Calculated properties

formula; space group; case; theory; remark; result
RuWO4; #35; -; r2SCAN+rVV10; -; volume 10.8 Å^3/atom
ZnAlSnSb3; #156; -; r2SCAN+rVV10; -; "density ρ 5.24 g/cm³; cohesive energy (E_coh) 2.95 eV per atom; DOS at the Fermi level 0.066 per eV per atom"
CuAl3O6; #148; -; r2SCAN meta-GGA; the magnetic order is undecided; "highest magnetic moment on any atom 1.05 Bohr magnetons; saturation magnetisation μ_0M_s 0.27 T; energy change from FM to the most stable non-FM ordering 0.0 meV per magnetic atom"
Bi3O2SeSCl; I4mm; -; r2SCAN+rVV10; -; formation energy per atom -1.04 eV per atom
VNiGe; #62; -; DFT (PBEsol); -; bulk modulus B0 197 GPa
Rh3IrW2O12; Cmm2; -; r2SCANh; -; formation energy per atom -1.51 eV per atom
Bi6IrO12; R-3; -; HSE06 hybrid DFT; -; "calculated minimum vertical gap between the valence and conduction bands 1.23 eV; density ρ 10.14 g/cm³; decomposition energy ΔEd (compound minus competing phases) 88 meV atom⁻¹"
Y2MnMoO6; #14; -; r2SCAN+U; -; bulk modulus B0 164 GPa
(21-31) Co3NiAlSi3 surface; #146; nonmagnetic calculation; r2SCAN meta-GGA; -; surface energy γ 2.33 J m⁻²
LaSc(BH4)6; #163; -; r2SCANh; the crystal is unstable; H2 release energy 0.16 eV per molecule
Cs3Li2InSn3; Pnma; -; HSE06 hybrid DFT; -; "calculated minimum vertical gap between the valence and conduction bands 1.04 eV; calculated SOC-corrected band gap 0.92 eV"
ZrGaSi; #63; -; r2SCAN meta-GGA; -; net magnetic moment μ 0.00 μB per atom
NaHg4SbTe3; #146; -; r2SCAN+rVV10; -; net magnetic moment μ 0.00 μB per atom
NaV3O6; #14; -; r2SCAN meta-GGA; -; bulk modulus B0 159 GPa
Au7Sn2C; #2; -; r2SCAN meta-GGA; -; "density ρ 14.31 g/cm³; decomposition energy ΔEd (compound minus competing phases) 40 meV atom⁻¹; cohesive energy (E_coh) 3.82 eV per atom; DOS at the Fermi level 0.29 per eV per atom"
HoCr2O5; #14; -; r2SCAN+U; 4f moments left out; "highest magnetic moment on any atom 2.29 Bohr magnetons; saturation magnetisation μ_0M_s 0.00 T; energy change from FM to the most stable non-FM ordering -1.2 meV per magnetic atom"
ScSi3N5; #33; -; r2SCAN meta-GGA; -; volume 11.1 Å^3/atom
NbCrCo2; #139; -; r2SCAN meta-GGA; -; net magnetic moment μ 1.27 μB per atom
Na3Zn2P3; #74; -; PET-MAD, harmonic, on a structure that the potential relaxed and DFT didn't; -; "minimum optical mode frequency at Γ from a machine-learning force field (MLFF, imaginary modes negative) 77 cm⁻¹; highest zone-centre mode wavenumber from an ML force field neglecting LO/TO splitting 432 cm⁻¹; lowest cell-doubling zone-boundary phonon frequency (MLIP, imaginary modes shown as negative) 31 cm⁻¹; frequency of the most unstable phonon mode with a machine-learned interatomic potential (negative, or 0 if all modes are stable) 0 cm⁻¹; upper limit of the phonon spectrum predicted by an ML potential 435 cm⁻¹; mean phonon frequency ⟨ω⟩ (MLIP) 184 cm⁻¹"
Cr4Ti5Si3O20; #5; -; r2SCAN+U; -; "density ρ 3.83 g/cm³; decomposition energy ΔEd (compound minus competing phases) 39 meV atom⁻¹"
AuRuF7; #4; -; r2SCAN+rVV10; -; net magnetic moment μ 0.00 μB per atom
SnGeSi2; #63; -; r2SCAN meta-GGA; -; net magnetic moment μ 0.00 μB per atom
BaCuFeF6; P21/c; -; r2SCAN+U; -; volume 14.4 Å^3/atom
RaTe3; P4bm; -; r2SCAN+rVV10; -; "density ρ 7.02 g/cm³; decomposition energy ΔEd (compound minus competing phases) 16 meV atom⁻¹; cohesive energy (E_coh) 3.33 eV per atom"